First-principles data

According to SevenNet-0 (machine-learned potential), a neutral interstitial fluorine atom in ordered Ge0.5Si2.5N4 [Pm, no. 6] (28 atoms per supercell, pure elements as reference) has a defect formation enthalpy ΔH_f of -0.66 eV.
At the PET-MAD-S 1.6 (machine-learned potential) level, a neutral Li interstitial in Si [P-1] (32-atom cell, from the pure elements) shows a defect formation enthalpy ΔH_f of -0.59 eV.
At the DFT (PBE) level, a neutral vacant silicon site (site 7 of 7) in Ge2Si7C3 [Cm, no. 8] (36 atoms per supercell, pure elements as reference) shows a defect formation enthalpy ΔH_f of 2.99 eV.
According to DFT (PBE), a neutral vacant oxygen site in InGaO3 [R-3, no. 148] (40 atoms per supercell, pure elements as reference) has a defect formation enthalpy ΔH_f of 3.65 eV.
At the PET-OMat-S (machine-learned potential) level, a neutral S vacancy (site 2 of 2) in Pb4S2SeTe [R3m] (under -2% of biaxial strain in the (0001) plane, 32-atom cell, from the pure elements) shows a defect formation enthalpy ΔH_f of 2.04 eV.
According to PET-OMat-S (machine-learned potential), neutral sulfur on the selenium site in a sheet of PtSSe (36 atoms per supercell, pure elements as reference) has a defect formation enthalpy ΔH_f of -0.05 eV.
According to DFT (r2SCAN), a neutral vacant niobium site in TiNbCo4 [F-43m, no. 216] (24 atoms per supercell, pure elements as reference) (remark: doubtful: it includes the strain energy of another functional's geometry) has a defect formation enthalpy ΔH_f of 2.04 eV.
At the DFT (PBEsol) level, a neutral vacant zinc site in RbZn4As3 [P4/mmm, no. 123] (32 atoms per supercell, pure elements as reference) (remark: doubtful) shows a defect formation enthalpy ΔH_f of 0.87 eV.